Calculated properties

orthorhombic HfO2 in Pca2_1, Sr-for-Hf substitution next to H in an interstitial position, charge 0, spin 1/2, about C1 symmetry, nucleus: Hf with 7 O at 2.01 to 2.26 Å, 2.08 Å from the atom with the most spin by r2SCAN on HSE06 geometries (remark: this charge is never the stable one; the electron may be partly the host's own; the isotropic part lacks core polarization) -> isotropic hyperfine coupling constant of ¹⁷⁷Hf -23.4 MHz, ¹⁷⁷Hf dipolar HFC A_dip (A∥ = A_iso + 2A_dip) -0.75 MHz